* β-Ga2O3 (C2/m) containing B_Ga defects at 6.3×10²⁰ cm⁻³ (1.67% of all Ga sites), charge-neutral periodic doping, site bonded to 4 oxygen atoms, cell fixed to the undoped r2SCAN lattice, dopant site symmetry m, no spin-orbit interaction: TASK on r2SCAN geometries (remark: not checked against measurements; another form is close in energy, and other methods may prefer it) dopant scattering strength for electrons 0.92 eV from the band edge at scattering vector 0.56 Å⁻¹, as rms matrix element times cell volume 71 eV Å³
* Cl_Se-doped wurtzite CdSe (P63mc, 2.78% of Se sites, 4.9×10²⁰ cm⁻³), periodically repeated neutral impurity, at the pure host's r2SCAN+rVV10 lattice constants, SOC not included: TASK on r2SCAN geometries (remark: not checked against measurements) dopant scattering strength for electrons 0.98 eV from the band edge at scattering vector 0.45 Å⁻¹, as rms matrix element times cell volume 59 eV Å³
* 2H-MoTe2 (P63/mmc) with O on 2.08% of the Te sites (5.4×10²⁰ cm⁻³), bulk layered crystal, periodic array of neutral dopants, at the undoped r2SCAN+rVV10 lattice, no spin-orbit coupling: LAK on r2SCAN+rVV10 geometries (remark: not checked against measurements) dopant scattering strength for electrons 0.02 eV from the band edge at scattering vector 0.59 Å⁻¹, as rms matrix element times cell volume 32 eV Å³
* 2H-MoSe2 (P63/mmc) with F on 1% of the Se sites (3.2×10²⁰ cm⁻³), bulk layered crystal, periodic array of neutral dopants, at the undoped r2SCAN+rVV10 lattice, site symmetry m, no spin-orbit coupling: LAK on r2SCAN+rVV10 geometries (remark: not checked against measurements; another form is close in energy, and other methods may prefer it) dopant scattering strength for electrons 0.00 eV from the band edge at scattering vector 0.76 Å⁻¹, as rms matrix element times cell volume 26 eV Å³
* 2H-MoS2 (P63/mmc) with Re on 4.17% of the Mo sites (7.7×10²⁰ cm⁻³), bulk layered crystal, periodic array of neutral dopants, at the undoped r2SCAN+rVV10 lattice, no spin-orbit coupling: HSE06 on r2SCAN+rVV10 geometries (remark: not checked against measurements) dopant scattering strength for electrons 0.00 eV from the band edge at scattering vector 1.32 Å⁻¹, as rms matrix element times cell volume 100 eV Å³
* InP (F-43m) with Al on 1.56% of the In sites (3.1×10²⁰ cm⁻³), periodic array of neutral dopants, at the undoped r2SCAN+rVV10 lattice, no spin-orbit coupling: LAK on r2SCAN geometries (remark: not checked against measurements) dopant scattering strength for electrons 0.88 eV from the band edge at scattering vector 0.93 Å⁻¹, as rms matrix element times cell volume 27 eV Å³
* Hf_Ti-doped cubic SrTiO3 (Pm-3m) at 6.25% Ti-site occupancy (1.0×10^21 cm^-3), periodic neutral impurities, r2SCAN lattice of the undoped host, spin-orbit coupling neglected: LAK on r2SCAN geometries (remark: not checked against measurements; forms that distort the whole host were lower) dopant scattering strength for electrons 0.09 eV from the band edge at scattering vector 0.80 Å⁻¹, as rms matrix element times cell volume 75 eV Å³
* thallium-doped GaAs (F-43m) with a dopant concentration of 6.9×10²⁰ atoms/cm³ (3.12% of the gallium replaced), periodic neutral impurities, r2SCAN lattice of the undoped host, spin-orbit coupling neglected: r²SCAN (remark: not checked against measurements) dopant scattering strength for electrons 0.42 eV from the band edge at scattering vector 0.96 Å⁻¹, as rms matrix element times cell volume 12 eV Å³
* α-phase Ga2O3 (space group R-3c) with 6.25% of the Ga atoms replaced by Ta (2.6×10²¹ cm⁻³), periodic neutral impurities, r2SCAN lattice of the undoped host, spin-orbit coupling neglected: TASK on r2SCAN geometries (remark: not checked against measurements; dopant states pin the Fermi level, so the carrier count is an estimate) dopant scattering strength for electrons 1.91 eV from the band edge at scattering vector 0.86 Å⁻¹, as rms matrix element times cell volume 20 eV Å³
* Zn2SnO4 (P4122) with Ce on 12.5% of the Sn sites (1.5×10²¹ cm⁻³), periodic array of neutral dopants, at the undoped r2SCAN lattice, no spin-orbit coupling: r²SCAN (remark: not checked against measurements) dopant scattering strength for electrons 1.69 eV from the band edge at scattering vector 0.81 Å⁻¹, as rms matrix element times cell volume 35 eV Å³